DFT results

crystal & symmetry & theory & G-modulus [GPa] & Young modulus [GPa] & experiment \\
\hline
La7Mo7O30 & P-1 & r2SCAN+U & 56 & 144 & - \\
Ga2Se5 & Pnn2 & r2SCAN+rVV10 & 19 & 46 & - \\
Ba12Hf6Zr5TiO36 & Pmmm & DFT (PBEsol) & 103 & 256 & - \\
Na3Re4O12 & Im-3 & r2SCAN meta-GGA & 109 & 268 & - \\
LaZn2Ga2 & I4/mmm & DFT (PBEsol) & 52 & 130 & - \\
PtSiS & Pca2_1 & r2SCAN+rVV10 & 93 & 233 & - \\
Nb2SiTe4 & P-1 & r2SCAN+rVV10 & 28 & 68 & - \\
ScHf2ZrOs4 & I4/mmm & r2SCAN meta-GGA & 117 & 298 & - \\
Ta4OsSi3 & I4/mcm & r2SCAN meta-GGA & 115 & 297 & - \\
Pd3Au2Cd & P4/nmm & r2SCAN meta-GGA & 37 & 102 & - \\
HfRu3C & Pm-3m & r2SCAN meta-GGA & 175 & 436 & - \\
Ti6O & P-31c & r2SCAN meta-GGA & 30 & 84 & - \\
tetragonal Nb4N3 & - & r2SCAN meta-GGA & 157 & 401 & - \\
Pt2ThSe4 & I4_1/a & r2SCAN+D4 & 18 & 50 & - \\
beryllium silicate & Pc & r2SCAN meta-GGA & 98 & 239 & Be2SiO4 (phenacite, R-3): shear modulus 98.9 GPa (single crystal, 298 K, isotropic average) \\
MnSiP5 & P-1 & r2SCAN meta-GGA & 102 & 241 & - \\